With HSE06, we obtain for the neutral Ga vacancy (V$_\text{Ga}$) (5-fold site) in tetragonal La$_2$Pt$_4$ZnGa$_3$ in P-4m2 (30-atom host supercell) a mean density of states in a window of roughly ±0.4 eV centred on E$_F$ of 0.525 states/eV per atom. Calculations on a neutral Zr-on-Sn antisite in Hf2ZrSn2Se10 in P-3m1 (45-atom cell, from the pure elements) with HSE06+D3(BJ) (remark: doubtful: it includes the strain energy of another functional's geometry) yield a formation energy of -2.63 eV. Calculations on neutral Co on the Pd site (Co$_\text{Pd}$) in rhombohedral CoPdO$_3$ in R-3 (vs. pure elements, 40 atoms/cell) with PBEsol (remark: doubtful) yield a formation energy of -1.42 eV. With PBEsol+DMFT, we obtain for the (001) surface of Ti2NbCN2 in I4/mmm (12.8 Å film) a largest paramagnetic-state d-shell local moment at long times of 0.069 μ_B, a max. instantaneous d moment of 1.638 μ_B and a quasiparticle mass enhancement factor m*/m$_b$ of 1.131. With PET-OMat-S (machine-learned potential), we obtain for orthorhombic MgZn$_2$S$_2$Te in Imm2 (remark: without LO-TO splitting) a highest phonon wavenumber at q = 0 (without LO–TO splitting) of 334 cm⁻¹. Calculations on a (010) slab of monoclinic La$_3$Pd$_2$Sn$_4$ in C2/m (d$_{slab}$ = 7.0 Å) with r²SCAN yield a work function φ of 3.68 eV. With HSE06, we obtain for a neutral H interstitial (H$_\text{i}$) in monoclinic HfTi$_3$VN$_5$ in Cm (30-atom host supercell) (remark: doubtful: a missing or small moment may come from starting with too little spin, or none) a mean density of states in a window of roughly ±0.4 eV centred on E$_F$ of 0.254 states/eV per atom. With r²SCAN, we obtain for cubic TiMnRuSi in F-43m an a-axis length of 5.870 Å. With r²SCAN, we obtain for a neutral O interstitial in RuNi3Si4 in R3 (32-atom cell) a mean density of states in a window of roughly ±0.4 eV centred on E$_F$ of 0.248 states/eV per atom. With r²SCAN, we obtain for orthorhombic V$_2$W$_3$Sn in Cmmm a mean nearest-neighbour (NN) distance of tungsten for a coordination number of 8 of 2.735 Å. With r²SCAN, we obtain for a (112̄0)-oriented BaPdSbO₆ surface in P312 (7.9 Å film) a work function φ of 6.60 eV. Calculations on a substitutional Te impurity at the S site (Te$_\text{S}$) (next to 1 Sn and 2 Ti) in a sheet of Hf$_2$Ti$_2$SnS$_{10}$ (site fraction 1/30) with HSE06 yield an ionization potential of 6.65 eV.